Simulation summary

Task: estimate the DFT-PBEsol result for the point defect V_Te[0] (site 5 of 6) in Ge6 S1 Sn1 Te6 in #8 (supercell of 42 atoms).
Answer: total spin moment per cell 0.084 μB and largest single-site spin moment (m_max) 0.008 μB

Task: estimate the DFT-r2SCAN result for the point defect V_Rh[0] in Fe5 Rh1 in #164 (supercell of 36 atoms) (remark: doubtful).
Answer: total spin moment per cell 86.29 μB

Task: estimate the r²SCAN+rVV10 result for the point defect H_i[0] in Cs1 K2 O8 P2 Sc1 in #164 (supercell of 28 atoms) (remark: doubtful).
Answer: total spin moment per cell 1 μB

Task: estimate the DFT-HSE06 result for a neutral Ga vacancy in BiGaSe3 in P-1 (30-atom cell) (remark: doubtful).
Answer: total spin moment per cell 1 μB

Q: What does BEEF-vdW give for Sb substituting for Te in Mg3Se2Te in Cc (1 in 8)?
A: The total spin moment per cell is 1 μB and the largest single-site spin moment (m_max) is 0.245 μB.

Task: estimate the DFT-PBEsol result for the point defect H_i[0] in Cl6 K1 Mn1 Sb1 in #149 (supercell of 27 atoms).
Answer: total spin moment per cell 14 μB and largest single-site spin moment (m_max) 4.397 μB

Q: What does DFT-HSE06 give for the point defect Sc_Mo (site 4 of 5) in a sheet of Mo5 Se8 Te2 (20% Sc-doped) (remark: doubtful)?
A: The total spin moment per cell is 0.500 μB and the largest single-site spin moment (m_max) is 0.292 μB.

Q: What does DFT-PBEsol give for the point defect Nb_W in Hf1 O5 W1 in #9 (1/4 substitution)?
A: The total spin moment per cell is 1 μB and the largest single-site spin moment (m_max) is 0.264 μB.

Q: What does DFT-r2SCAN give for the point defect Tl_i[0] in Cl5 Cs4 Tl1 in #79 (supercell of 40 atoms)?
A: The total spin moment per cell is 1 μB and the largest single-site spin moment (m_max) is 0.187 μB.

Task: estimate the DFT-r2SCAN result for the point defect Mn_Ca in rock-salt CaO (1/16 substitution).
Answer: total spin moment per cell 5 μB and largest single-site spin moment (m_max) 4.477 μB

Task: estimate the DFT-r2SCAN result for the point defect Se_Br (next to 2 Ca and 1 Mn) in a sheet of Br6 Ca2 Mn1 (1/18 substitution).
Answer: total spin moment per cell 14 μB and largest single-site spin moment (m_max) 4.620 μB

Q: What does DFT-PBEsol give for Ir substituting for Ru in NaCa3RuO6 in R-3c (1 in 4) (remark: not the ground state; doubtful)?
A: The total spin moment per cell is 7 μB and the largest single-site spin moment (m_max) is 1.590 μB.